Calculated properties

formula  symmetry  functional  unscreened Drude plasma energy [eV]  smallest principal value of unscreened ħω_p [eV]  position of the lowest plasmon resonance [eV]  solar-weighted absorptance of an optically thick sample [%]  visible transmittance T_vis at a film thickness of 10 nm [%]  spectral width of the hyperbolic regime [eV]
La2RuGe  P21/m, No. 11  r²SCAN  2.82  2.19  12.03  43  25  0.00